Calculated properties

With PBE, we obtain for a neutral native Fe interstitial (Fe(i)) in AlBiFe2O6 in R3 (40-site supercell, all Δμ = 0 relative to the elemental phases) a formation enthalpy of 1.29 eV.

Calculations on neutral Se on the Te site (SeTe) (6-fold site) in Ge2PbSeTe2 in P3m1 (24-site supercell, all Δμ = 0 relative to the elemental phases) with PET-OMAD-S (machine-learned potential) yield a formation enthalpy of -0.18 eV.

Calculations on a neutral Mo vacancy (VMo) in AlCrMo in I4mm (27-site supercell, all Δμ = 0 relative to the elemental phases) with PBE (remark: doubtful) yield a formation enthalpy of 2.33 eV.

With LDA, we obtain for a neutral F vacancy (VF) in ClCsFRb in P4mm (32-site supercell, all Δμ = 0 relative to the elemental phases) (remark: doubtful: it includes the strain energy of another functional's geometry) a formation enthalpy of 5.34 eV.

With PBE, we obtain for a neutral Si vacancy (VSi) (next to 3 Ni and 4 Pt) in NiPtSi in P3m1 (24-site supercell, all Δμ = 0 relative to the elemental phases) a formation enthalpy of 2.37 eV.

Calculations on a neutral Cu interstitial (Cu(i)) in HfO8Zr3 in Pmm2 (24-site supercell, all Δμ = 0 relative to the elemental phases) with WC (remark: doubtful: it includes the strain energy of another functional's geometry) yield a formation enthalpy of 4.71 eV.

Calculations on a neutral C interstitial in Hf4CN3 in I4/mmm (32-atom cell, from the pure elements) with r2SCAN yield a formation enthalpy of 4.63 eV.

With PET-OMat-S (machine-learned potential), we obtain for neutral Mg on the Sb site (MgSb) in GaIr4Mg2Sb in R-3m (32-site supercell, all Δμ = 0 relative to the elemental phases) a formation enthalpy of -1.55 eV.

Calculations on a neutral Fe vacancy (VFe) in FePt3 in P4/mmm (32-atom host supercell, Pt-rich regime) with PBE yield a formation enthalpy of 0.50 eV.

Calculations on a neutral Hf vacancy (VHf) (15-fold site) in Ga3Hf5 in P63/mcm (32-atom host supercell, Ga-rich regime) with PBEsol yield a formation enthalpy of 2.90 eV.

With PBE, we obtain for neutral Ge on the Si site (GeSi) (3-fold site) in CGeSi2 in P3m1 (36-site supercell, all Δμ = 0 relative to the elemental phases) a formation enthalpy of 0.10 eV.

Calculations on a neutral O vacancy (VO) (site 1 of 2) in LAO in Imma (40-site supercell, all Δμ = 0 relative to the elemental phases) with PBEsol yield a formation enthalpy of 6.38 eV.

Calculations on a neutral Cu interstitial (Cu(i)) in Ga2SeTe in P3m1 (48-site supercell, all Δμ = 0 relative to the elemental phases) with PBE+D4 (remark: doubtful: it includes the strain energy of another functional's geometry) yield a formation enthalpy of 1.36 eV.

With PBEsol, we obtain for a neutral Si vacancy (VSi) (site 2 of 4) in HfSi4Ti in P21/m (24-site supercell, all Δμ = 0 relative to the elemental phases) a formation enthalpy of 1.74 eV.

Calculations on a neutral S vacancy (VS) (next to 1 Ta and 2 Zr) in S4TaZr in P2/m (24-site supercell, all Δμ = 0 relative to the elemental phases) with PET-MAD-S 1.6 (machine-learned potential) (remark: doubtful: it includes the strain energy of another functional's geometry) yield a formation enthalpy of 3.32 eV.

With SevenNet-l3i5 (machine-learned potential), we obtain for a neutral Zr vacancy (VZr) (site 2 of 2) in GeO8SiZr2 in I-4 (24-site supercell, all Δμ = 0 relative to the elemental phases) a formation enthalpy of 15.99 eV.

Calculations on neutral P on the Ga site (PGa) (site 3 of 6) in As2Ga3P in P3m1 (36-site supercell, all Δμ = 0 relative to the elemental phases) with WC yield a formation enthalpy of 2.44 eV.

Calculations on a neutral Ag vacancy in B11 ZrAg in P4/nmm (32-atom cell, Zr-rich) with PBEsol yield a formation enthalpy of 1.14 eV.

With r2SCAN, we obtain for neutral Zr on the Hf site (ZrHf) in a sheet of Hf2S4Te2Zr (36-site supercell, all Δμ = 0 relative to the elemental phases) a formation enthalpy of -0.06 eV.

With SevenNet-l3i5 (machine-learned potential), we obtain for neutral Sn on the Ge site (SnGe) in Cu6GeSn in Pmm2 (32-site supercell, all Δμ = 0 relative to the elemental phases) a formation enthalpy of 0.04 eV.

Calculations on a neutral C vacancy (VC) (next to 1 Nb, 2 Ta and 3 Ti) in C5NbTa2Ti2 in C2/m (30-site supercell, all Δμ = 0 relative to the elemental phases) with PET-OMAD-S (machine-learned potential) yield a formation enthalpy of 0.64 eV.

Calculations on neutral Si on the Pt site (SiPt) (site 4 of 4) in GePt4Si3 in Pm (32-site supercell, all Δμ = 0 relative to the elemental phases) with r2SCAN yield a formation enthalpy of 3.22 eV.

Calculations on a neutral Si vacancy (VSi) (site 3 of 5) in GeN8Si5 in Pm (28-site supercell, all Δμ = 0 relative to the elemental phases) with LDA (remark: doubtful: it includes the strain energy of another functional's geometry) yield a formation enthalpy of 11.89 eV.

With PET-OMAD-S (machine-learned potential), we obtain for a neutral S vacancy (VS) (site 1 of 4) in MoS4Te4W3 in Pm (24-site supercell, all Δμ = 0 relative to the elemental phases) (remark: doubtful: it includes the strain energy of another functional's geometry) a formation enthalpy of 2.29 eV.

With r2SCAN, we obtain for a neutral Au vacancy (VAu) in L12 AuCu3 (32-atom host supercell, Cu-rich regime) (remark: doubtful: it includes the strain energy of another functional's geometry) a formation enthalpy of 1.27 eV.

Calculations on a neutral Mo interstitial in WMoS4 in P-6m2 (24-atom cell, from the pure elements) with MACE-MPA-0+D3(BJ) (machine-learned potential) yield a formation enthalpy of 0.82 eV.

Calculations on a neutral In vacancy in Ni2MnIn in Fm-3m (32-atom cell, from the pure elements) with SevenNet-0 (machine-learned potential) yield a formation enthalpy of 1.42 eV.

With PBEsol, we obtain for a neutral C vacancy (VC) in anti-CdI2-type tantalum hemicarbide (27-atom host supercell, C-rich regime) a formation enthalpy of 3.10 eV.

With r2SCAN, we obtain for neutral Ni on the Fe site (NiFe) in CoFeNi in P3m1 (27-site supercell, all Δμ = 0 relative to the elemental phases) (remark: doubtful: it includes the strain energy of another functional's geometry) a formation enthalpy of -0.18 eV.

Calculations on a neutral S vacancy (VS) in a sheet of Al2SSe (36-site supercell, all Δμ = 0 relative to the elemental phases) with SevenNet-0 (machine-learned potential) yield a formation enthalpy of 2.61 eV.

Calculations on a neutral I vacancy (VI) in GeI2Y2 in R-3m (35-site supercell, all Δμ = 0 relative to the elemental phases) with PET-OMAD-S+D3(BJ) (machine-learned potential) yield a formation enthalpy of 3.60 eV.

Calculations on a neutral Ga vacancy (VGa) (site 2 of 3) in AsGaInP in Pmm2 (24-site supercell, all Δμ = 0 relative to the elemental phases) with PBEsol yield a formation enthalpy of 3.80 eV.